Computed values

1. Al1 In1 S2 in Cm: r2SCAN hole mass (harmonic mean over directions) 0.365 m_e, shear modulus (Hill average) 15.58 GPa, Young's modulus (Hill average) 38.00 GPa, Poisson's ratio (Hill average) 0.219, longitudinal speed of sound in a polycrystal 3.548 km/s
2. C₁₄H₈N₂Se₃ in Pca2₁: r2SCAN+D3(BJ) (remark: doubtful: the cell isn't fully relaxed) hole mass (harmonic mean over directions) 3.586 m_e